Simulation summary

Within DFT-r2SCAN, C solute atom at the [001] symmetric tilt Σ5 (210) grain boundary in face-centred cubic Ir (most stable interstitial segregation site, A = 0.83 nm² per solute atom) (remark: this method missed its lab check) is found to have a segregation energy with respect to the interstitial solute in bulk Ir (negative if bound) of -1.70 eV.